Compound	Symmetry	Case	Theory	Remark	Result
Mg2Ti3AlS8	#166	neutral Al antisite on the Ti site, 28-atom host supercell	DFT-r2SCAN	-	average outward displacement of the defect's nearest neighbors -0.061 Å; maximum atomic displacement in the host lattice 0.064 Å
MoPd6Al	#123	neutral Mo-site vacancy, 32-atom host supercell	DFT-PBEsol	-	average outward displacement of the defect's nearest neighbors 0.019 Å; maximum atomic displacement in the host lattice 0.057 Å
BaPtN	#131	neutral N-site vacancy, 24-atom host supercell	DFT-r2SCAN	-	average outward displacement of the defect's nearest neighbors -0.230 Å; maximum atomic displacement in the host lattice 0.230 Å
ScBi2S4Br	#12	neutral Bi-site vacancy, 48-atom host supercell	DFT-HSE06	-	average outward displacement of the defect's nearest neighbors -0.180 Å; maximum atomic displacement in the host lattice 1.282 Å
CsLiCd3O4	#8	neutral Cd-site vacancy (site 3 of 3), 27-atom host supercell	DFT-r2SCAN	-	average outward displacement of the defect's nearest neighbors 0.244 Å; maximum atomic displacement in the host lattice 0.363 Å
Sn3Sb4	#215	neutral Sb-site vacancy, 28-atom host supercell	DFT-PBEsol	-	average outward displacement of the defect's nearest neighbors -0.520 Å; maximum atomic displacement in the host lattice 0.545 Å
V12Ga3Sn	#47	neutral vanadium antisite on the Ga site (site 1 of 2), 32-atom host supercell	DFT-r2SCAN	-	average outward displacement of the defect's nearest neighbors -0.011 Å; maximum atomic displacement in the host lattice 0.043 Å
MgCd6Se6Te	#160	neutral Cd-site vacancy (site 4 of 6), 42-atom host supercell	DFT-r2SCAN	-	average outward displacement of the defect's nearest neighbors -0.152 Å; maximum atomic displacement in the host lattice 0.216 Å
Mo3VS5Se3	P3m1	neutral S-on-Mo antisite (site 1 of 3), 36-atom cell	r2SCAN+D3(BJ)	-	average outward displacement of the defect's nearest neighbors 0.077 Å; maximum atomic displacement in the host lattice 0.149 Å
ZrPd9Sb2	#123	neutral Zr antisite on the Sb site, 24-atom host supercell	DFT-r2SCAN	-	average outward displacement of the defect's nearest neighbors -0.021 Å; maximum atomic displacement in the host lattice 0.088 Å
Y5Bi4Te	#87	neutral Y antisite on the Bi site, 30-atom host supercell	DFT-r2SCAN	-	average outward displacement of the defect's nearest neighbors 0.101 Å; maximum atomic displacement in the host lattice 0.639 Å
Ca2Ir5B4	#69	neutral Ir-site vacancy (site 1 of 3), 44-atom host supercell	DFT-r2SCAN	-	average outward displacement of the defect's nearest neighbors 0.140 Å; maximum atomic displacement in the host lattice 0.264 Å
Ca4Au3Sb	#139	neutral Sb antisite on the Au site (8-fold site), 32-atom host supercell	DFT-r2SCAN	-	average outward displacement of the defect's nearest neighbors 0.043 Å; maximum atomic displacement in the host lattice 0.210 Å
NbMo3S3Se5	#8	neutral S-site vacancy (next to 3 Mo), 24-atom host supercell	r2SCAN+rVV10	-	average outward displacement of the defect's nearest neighbors -0.010 Å; maximum atomic displacement in the host lattice 0.060 Å
TiTa2NbC4	#160	neutral Nb antisite on the Ta site (site 1 of 2), 32-atom host supercell	DFT-r2SCAN	-	average outward displacement of the defect's nearest neighbors 0.011 Å; maximum atomic displacement in the host lattice 0.012 Å
Au12Ag3Ga	#123	neutral Au-site vacancy (site 3 of 5), 32-atom host supercell	DFT-r2SCAN	-	average outward displacement of the defect's nearest neighbors -0.030 Å; maximum atomic displacement in the host lattice 0.069 Å
Rb2SrCaAs2	P-4m2	neutral Sr vacancy, 24-atom cell	DFT-r2SCAN	-	average outward displacement of the defect's nearest neighbors 0.053 Å; maximum atomic displacement in the host lattice 0.244 Å
W3MoO8	#8	neutral W-site vacancy (site 1 of 3), 36-atom host supercell	DFT-r2SCAN	-	average outward displacement of the defect's nearest neighbors 0.083 Å; maximum atomic displacement in the host lattice 0.358 Å
NiB	C2/c	neutral B-on-Ni antisite, 32-atom cell	DFT-r2SCAN	-	average outward displacement of the defect's nearest neighbors -0.059 Å; maximum atomic displacement in the host lattice 0.183 Å
Hf2NbGe	#123	neutral Ge antisite on the Hf site, 32-atom host supercell	DFT-r2SCAN	-	average outward displacement of the defect's nearest neighbors 0.009 Å; maximum atomic displacement in the host lattice 0.201 Å
Y4GaTeSe2	#10	neutral Y-site vacancy (next to 1 Ga, 3 Se and 2 Te), 32-atom host supercell	DFT-r2SCAN	-	average outward displacement of the defect's nearest neighbors -0.004 Å; maximum atomic displacement in the host lattice 0.199 Å
Na2LiIrCl6	#146	neutral Cl-site vacancy (site 1 of 2), 40-atom host supercell	DFT-r2SCAN	-	average outward displacement of the defect's nearest neighbors 0.080 Å; maximum atomic displacement in the host lattice 0.311 Å
Ga6AlP4As3	#44	neutral As antisite on the Ga site (site 2 of 6), 28-atom host supercell	DFT-PBEsol	-	average outward displacement of the defect's nearest neighbors 0.118 Å; maximum atomic displacement in the host lattice 0.127 Å
ZrPd5Ga	#123	neutral Pd antisite on the Ga site, 28-atom host supercell	DFT-r2SCAN	-	average outward displacement of the defect's nearest neighbors 0.061 Å; maximum atomic displacement in the host lattice 0.062 Å
KAg2FeV2O8	#147	neutral K antisite on the Ag site, 42-atom host supercell	DFT-r2SCAN	not the ground state	average outward displacement of the defect's nearest neighbors 0.152 Å; maximum atomic displacement in the host lattice 0.191 Å
Nb5Ge	#65	neutral Nb-site vacancy (site 1 of 3), 24-atom host supercell	DFT-r2SCAN	doubtful: the result may have an error that comes from the set-up or the analysis	average outward displacement of the defect's nearest neighbors -0.070 Å
Hg2Zn2Se3Te	#160	neutral Zn-site vacancy (site 1 of 2), 32-atom host supercell	DFT-r2SCAN	-	average outward displacement of the defect's nearest neighbors -0.083 Å; maximum atomic displacement in the host lattice 0.438 Å
TiNi2Te3	#11	neutral Ti antisite on the Ni site (8-fold site), 24-atom host supercell	r2SCAN+rVV10	-	average outward displacement of the defect's nearest neighbors 0.081 Å; maximum atomic displacement in the host lattice 0.172 Å
La7In	#225	neutral In-site vacancy, 32-atom host supercell	DFT-r2SCAN	-	average outward displacement of the defect's nearest neighbors 0.178 Å; maximum atomic displacement in the host lattice 0.178 Å
PdCoGe	#189	neutral Ge-site vacancy (next to 3 Co, 2 Ge and 6 Pd), 27-atom host supercell	DFT-r2SCAN	not the ground state	average outward displacement of the defect's nearest neighbors -0.074 Å; maximum atomic displacement in the host lattice 0.151 Å
Nb2CN	#36	neutral C antisite on the N site, 32-atom host supercell	DFT-r2SCAN	-	average outward displacement of the defect's nearest neighbors -0.001 Å; maximum atomic displacement in the host lattice 0.013 Å
MgLa12Al3	#123	neutral Mg antisite on the La site (site 1 of 5), 32-atom host supercell	DFT-r2SCAN	-	average outward displacement of the defect's nearest neighbors -0.068 Å; maximum atomic displacement in the host lattice 0.108 Å